Simulation summary

HSE06 run on monoclinic Zr3MoHf2Ta2C4N4 (C2/m) (remark: doubtful: it includes the strain energy of another functional's geometry) finished: energy of mixing from Zr2HfTaC2N2 and Mo2HfTaC2N2 in the C2/m structure = -31.24 meV/atom